Computed values

BaCdO2 in Pnma by a model fitted to full electron-phonon transport (PBEsol, on bands fitted to HSE06's) => highest direction-averaged electron power factor (PF), modelled by a fit to full matrix elements 2.6 μW/(cm K²)
CaCuFS in #129 by a model fitted to full electron-phonon transport (PBEsol, on bands fitted to HSE06's) => highest direction-averaged electron power factor (PF), modelled by a fit to full matrix elements 2.2 μW/(cm K²)
As4BeSi2Zn in #82 by a model fitted to full electron-phonon transport (PBEsol, on bands fitted to HSE06's, with spin-orbit coupling) => highest direction-averaged electron power factor (PF), modelled by a fit to full matrix elements 46 μW/(cm K²)